Calculations on Mn2PI [P-6m2] with GGA-PBE (remark: not the ground state) yield a volume of 20 Å³ per atom. With PET-MAD-S 1.6 (machine-learned potential), we obtain for Ta3Ru5B2 [P4/mbm] (-2.4% [110] uniaxial strain) a volume of 13 Å³ per atom. Calculations on Pb6SnS7 [R-3m] (at 1.5 GPa) with PET-MAD-S 1.6 (machine-learned potential) yield a volume of 26 Å³ per atom. With MACE-MPA-0 (machine-learned potential), we obtain for GeNiSi [F-43m] a volume of 15 Å³ per atom. Calculations on TiNb [R-3m] with GGA-PBEsol yield a volume of 17 Å³ per atom. Calculations on Sr2SnTiO6 [I4/m] with rigid-ion Morse (force field) (remark: doubtful) yield a volume of 13 Å³ per atom. Calculations on CaVS3 [P4mm] (opposite spins on successive (110) layers) with GGA-PBE yield a volume of 23 Å³ per atom. With rigid-ion Morse (force field), we obtain for CaFe2ZrO6 [R32] a volume of 11 Å³ per atom.